Computed values

formula & space group & system & functional & remark & result \\
\hline
SiCO$_{4}$ & C2 & - & PBE & doubtful & hole effective mass (harmonic mean over directions) 5.958 m_e \\
ordered K$_{0.5}$Li$_{0.5}$NbO$_{3}$ & R3 & ε$_{biax}$ = -1% in the (0001) plane & PBE & doubtful & hole effective mass (harmonic mean over directions) 3.323 m_e \\
CO$_{2}$ & P6$_{2}$22 & - & r2SCAN & doubtful & hole effective mass (harmonic mean over directions) 1.736 m_e \\
Cs$_{3}$BrI$_{2}$ & C2/m & at 6 gigapascals & PBE+D3(BJ) & doubtful & hole effective mass (harmonic mean over directions) 0.793 m_e \\
Al$_{2}$InN$_{3}$ & P6$_{3}$mc & - & r2SCAN & - & hole effective mass (harmonic mean over directions) 0.772 m_e \\
ordered InSe$_{0.5}$S$_{0.5}$ & Pmn2$_{1}$ & - & PBE & - & hole effective mass (harmonic mean over directions) 0.648 m_e; VRH shear modulus G 13.85 GPa; polycrystalline Young's modulus (Hill) 32.61 GPa; Poisson's ratio (Voigt–Reuss–Hill average) 0.177; longitudinal wave speed c$_{L}$ in a polycrystal 2.628 km s⁻¹ \\
cubic TaNaO$_{3}$ & - & at 16 gigapascals & LDA+SOC & doubtful & hole effective mass (harmonic mean over directions) 1.534 m_e \\
ordered SrTi$_{0.5}$Hf$_{0.5}$O$_{3}$ & I4/m & - & r2SCAN & doubtful & hole effective mass (harmonic mean over directions) 1.814 m_e \\